{"compound": "ordered Sn₀.₅Ge₀.₅ (110)", "space_group": "#216", "system": "H-capped slab of thickness 11.0 Å", "method": "PET-OMAD-S (machine-learned potential)", "surface energy referenced to the bulk and molecular H₂ [J/m^2]": 0.422}
{"compound": "AgFeC₂O₆", "space_group": "#148", "method": "r²SCAN0", "remark": "not the ground state", "theoretical width of the largest electronic gap close to EF [eV]": 3.664, "theoretical energy of the lowest unoccupied state relative to the highest occupied state [eV]": 3.664, "largest single-site spin moment (m_max) [μB]": 4.202}
{"compound": "ordered In₀.₅Ga₀.₅Te (112̄0)", "space_group": "#166", "system": "d_slab = 6.3 Å", "method": "RPBE", "remark": "doubtful: it includes the strain energy of another functional's geometry", "surface energy [J/m^2]": 0.09}
{"compound": "ordered HgS₀.₂Te₀.₈", "space_group": "#44", "method": "PBE+D3", "remark": "doubtful: it includes the strain energy of another functional's geometry", "E_form [eV per atom]": -0.14}